Simulation summary

[r2SCAN meta-GGA] CuGaSnSe4 in I-4: largest principal effective mass of holes = 0.93 m_0, splitting between the top two valence bands at the VBM = 0.04 eV, minimum energy separation to the next conduction band for states near the CBM = 1.41 eV, smallest separation ΔE_min to the next band for near-edge hole states = 0.00 eV, abs(Ec↑ − Ec↓) = 0.00 eV, abs(Ev↑ − Ev↓) = 0.00 eV
[r2SCAN meta-GGA] SrP2 in P21/c: largest principal effective mass of holes = 2.47 m_0, splitting between the top two valence bands at the VBM = 0.46 eV, minimum energy separation to the next conduction band for states near the CBM = 0.19 eV, smallest separation ΔE_min to the next band for near-edge hole states = 0.21 eV, abs(Ec↑ − Ec↓) = 0.00 eV, abs(Ev↑ − Ev↓) = 0.00 eV
[r2SCAN meta-GGA] Hg4B6O13 in I-43m: largest principal effective mass of holes = 13.34 m_0, splitting between the top two valence bands at the VBM = 0.13 eV, minimum energy separation to the next conduction band for states near the CBM = 3.05 eV, smallest separation ΔE_min to the next band for near-edge hole states = 0.00 eV, abs(Ec↑ − Ec↓) = 0.00 eV, abs(Ev↑ − Ev↓) = 0.00 eV
[r2SCAN+rVV10] In5Se5Br3 in P3m1: largest principal effective mass of holes = 4.58 m_0, splitting between the top two valence bands at the VBM = 0.22 eV, minimum energy separation to the next conduction band for states near the CBM = 0.38 eV, smallest separation ΔE_min to the next band for near-edge hole states = 0.04 eV, mean conduction-band effective mass parallel to the layers = 0.17 m_0
[r2SCAN meta-GGA] MgTeO4 in P21/c: largest principal effective mass of holes = 3.036 m_0, splitting between the top two valence bands at the VBM = 0.30 eV
[r2SCAN meta-GGA] YZrTaO6 in Cc (remark: or more): largest principal effective mass of holes = 50 m_0
[r2SCAN meta-GGA] SrMn2N2 in I4/mmm: largest principal effective mass of holes = 1.29 m_0, splitting between the top two valence bands at the VBM = 0.14 eV, minimum energy separation to the next conduction band for states near the CBM = 0.38 eV, smallest separation ΔE_min to the next band for near-edge hole states = 0.00 eV
[r2SCAN meta-GGA] Na2SnTeO6 in P21/c: largest principal effective mass of holes = 6.04 m_0, splitting between the top two valence bands at the VBM = 0.01 eV, minimum energy separation to the next conduction band for states near the CBM = 2.44 eV, smallest separation ΔE_min to the next band for near-edge hole states = 0.00 eV, abs(Ec↑ − Ec↓) = 0.00 eV, abs(Ev↑ − Ev↓) = 0.00 eV